Computed values

H at an interstitial site (H_i) in CuScS2 in P3m1 (optimal growth conditions for forming the defect) was studied in r²SCAN with HSE06 band edges, where its defect formation energy of the +1 charge state for EF at the valence band edge equals 0.97 eV and its defect formation energy of the -1 charge state for EF at the valence band edge equals 3.24 eV. A Zn-on-Cd antisite defect (Zn_Cd) in ordered Cd0.5Zn0.5Se in I-42d (optimal growth conditions for forming the defect) was studied in r²SCAN+rVV10 with HSE06 band edges, where its defect formation energy of the 0 charge state for EF at the valence band edge equals 0.07 eV. Within r²SCAN with HSE06 band edges, a S vacancy (V_S) in CuBSeS in Cc (optimal growth conditions for forming the defect) is found to have a defect formation energy of the +2 charge state for EF at the valence band edge of 1.93 eV, a defect formation energy of the +1 charge state for EF at the valence band edge of 2.93 eV, a defect formation energy of the 0 charge state for EF at the valence band edge of 2.41 eV, a defect formation energy of the -1 charge state for EF at the valence band edge of 3.62 eV and a defect formation energy of the -2 charge state for EF at the valence band edge of 5.48 eV. Si on the Ga site (Si_Ga) in GaPoBr in P21/c (optimal growth conditions for forming the defect) was studied in r²SCAN+rVV10 with HSE06 band edges, where its defect formation energy of the +1 charge state for EF at the valence band edge equals -0.31 eV, its defect formation energy of the 0 charge state for EF at the valence band edge equals 1.21 eV and its defect formation energy of the -1 charge state for EF at the valence band edge equals 2.98 eV. Within r²SCAN+rVV10 with HSE06 band edges, a Ba vacancy (V_Ba) in Ba3Sn2P4 in P21/c (Wyckoff site 4e at 0.23, 0.06, 0.55, growth conditions giving the lowest defect formation energy) (remark: further charges may be stable) is found to have a defect formation energy of the +1 charge state for EF at the valence band edge of 2.73 eV, a defect formation energy of the 0 charge state for EF at the valence band edge of 3.06 eV and a defect formation energy of the -2 charge state for EF at the valence band edge of 3.74 eV. Within r²SCAN with HSE06 band edges, Mg on the Y site (Mg_Y) in YZnPO in R-3m (optimal growth conditions for forming the defect) is found to have a defect formation energy of the 0 charge state for EF at the valence band edge of 1.73 eV and a defect formation energy of the -1 charge state for EF at the valence band edge of 1.75 eV. Within r²SCAN with HSE06 band edges, interstitial H in Sr2Zr3O8 in C2/m (in the growth that favours it most) is found to have a defect formation energy of the +1 charge state for EF at the valence band edge of -2.47 eV and a defect formation energy of the -1 charge state for EF at the valence band edge of 5.88 eV. Within r²SCAN with HSE06 band edges, N on the S site (N_S) in tetragonal PtS (optimal growth conditions for forming the defect) is found to have a defect formation energy of the +1 charge state for EF at the valence band edge of 3.29 eV, a defect formation energy of the 0 charge state for EF at the valence band edge of 3.43 eV and a defect formation energy of the -1 charge state for EF at the valence band edge of 4.01 eV.